According to PBEsol, BaTiMnAs2O (space group Pmmm) (remark: doubtful: the cell and its end members may not have kept one structure) has an energy of mixing ΔE_mix (reference states: BaTi2As2O and BaMn2As2O, both in space group P4/mmm) of -24.95 meV per atom.